Calculated properties

VPt₈ [I4/mmm]
functional: MACE-MPA-0 (machine-learned potential)
elastic constant C44: 105.0 GPa
highest zone-centre vibration of the computed cell: 191.8 cm⁻¹
Poisson's ratio (Hill average): 0.362
longitudinal speed of sound in a polycrystal: 4.394 km/s
transverse speed of sound in a polycrystal: 2.046 km/s
elastic Debye temperature: 276.3 K

Ca₂PdCuP₂ [Amm2]
functional: PET-OMat-S (machine-learned potential)
volume: 19.5 Å³/atom

Mg₄NiAu₂(101̄0) [R3̄m], 5.2 Å thick film
functional: PBEsol
density of states within about 0.2 eV of the Fermi level: 0.477 states/eV per atom

Y₂Sc₂AlN₅(100) [C2/m], 4.7 Å thick film
functional: PET-OMAD-S (machine-learned potential)
surface energy: 2.86 J/m2